Simulation summary

According to RPBE, a single Ru adatom at a close-packed step of fcc Co(100) (remark: the same calculation in r2SCAN+rVV10 missed its lab check on metal adatoms; the adatom is metastable, as it's lower once it enters or rearranges the surface) has an energy change on adsorbing a free atom at the step's foot (negative if bound) of -4.998 eV.
At the r2SCAN+rVV10 level, a lone iridium adatom at a B step on Ir(111) whose edge has silver in every second site (remark: this method missed its lab check on metal adatoms; the adatom is metastable, as it's lower once it enters or rearranges the surface; the added element's arrangement is assumed) shows an energy change on adsorbing a free atom at the step's foot (negative if bound) of -6.465 eV.
At the RPBE level, a lone copper adatom at a B step on Cu(111) whose edge has manganese in every second site (remark: the same calculation in r2SCAN+rVV10 missed its lab check on metal adatoms; the added element's arrangement is assumed) shows an energy change on adsorbing a free atom at the step's foot (negative if bound) of -2.841 eV.
At the r2SCAN+rVV10 level, a single W atom adsorbed at an A-type, square-microfaceted step of Al(111) (remark: this method missed its lab check on metal adatoms; the adatom is metastable, as it's lower once it enters or rearranges the surface) shows an energy change on adsorbing a free atom at the step's foot (negative if bound) of -5.574 eV.
According to RPBE, a single Ru atom adsorbed at the B step edge (triangular microfacet) of Rh(111) (remark: the same calculation in r2SCAN+rVV10 missed its lab check on metal adatoms; the adatom is metastable, as it's lower once it enters or rearranges the surface; functionals disagree on its spin) has an energy change on adsorbing a free atom at the step's foot (negative if bound) of -4.801 eV.
At the r2SCAN+rVV10 level, a homoepitaxial Mo adatom at a close-packed step of Mo(110), In solute atoms sitting in every other site of the step edge (remark: this method missed its lab check on metal adatoms; the adatom is metastable, as it's lower once it enters or rearranges the surface; the slab's magnetism may be an artefact; the added element's arrangement is assumed) shows an energy change on adsorbing a free atom at the step's foot (negative if bound) of -5.387 eV.
At the PBEsol level, a single Cu adatom at a B step (with a triangular microfacet) of Ru(0001) (remark: the same calculation in r2SCAN+rVV10 missed its lab check on metal adatoms) shows an energy change on adsorbing a free atom at the step's foot (negative if bound) of -4.158 eV.
At the r2SCAN+rVV10 level, a single W atom adsorbed at the B step edge (triangular microfacet) of Pt(111) (remark: this method missed its lab check on metal adatoms; the adatom is metastable, as it's lower once it enters or rearranges the surface; the slab's magnetism may be an artefact) shows an energy change on adsorbing a free atom at the step's foot (negative if bound) of -7.536 eV.